DFT results

1. reaction of Si(OH)3(CH2CH3) with HF in water to give CH3(CH3) and SiF(OH)3, undissociated molecules at 1 mol/L in pure water, no explicit solvent: PBE0-D3(BJ)/SMD//B3LYP-D4 (remark: checked against only a few measurements; the continuum hydrates HF too weakly) Gibbs energy of reaction at 25 °C -134.4 kJ/mol
2. reaction of Si(CH3)2(OSiH3)2 with HF in water to give SiF(CH3)2(OSiH3) and SiH3(OH), undissociated molecules at 1 mol/L in pure water, no explicit solvent: DLPNO-CCSD(T)/CBS//B3LYP-D4 plus ωB97M-V/SMD solvation (remark: checked against only a few measurements; the continuum hydrates HF too weakly) Gibbs energy of reaction at 25 °C -31.5 kJ/mol
3. reaction of H2O2 with GeH2F(GeH3) in water to give H2O and GeHF(OH)(GeH3), undissociated molecules at 1 mol/L in pure water, no explicit solvent: ωB97M-V/SMD//B3LYP-D4 (remark: checked against only a few measurements) Gibbs energy of reaction at 25 °C -375.8 kJ/mol, electronic energy of reaction -395.1 kJ/mol
4. transformation of Ta(O)(OH)2(OTa(O)(OH)2) into Ta(O)(OH)2(OS(O)2(OH)) by aqueous H2SO4 with release of Ta(O)(OH)3, undissociated molecules at 1 mol/L in pure water, no explicit solvent: PBE0-D3(BJ)/SMD//B3LYP-D4 (remark: checked against only a few measurements) Gibbs energy of reaction at 25 °C -10.0 kJ/mol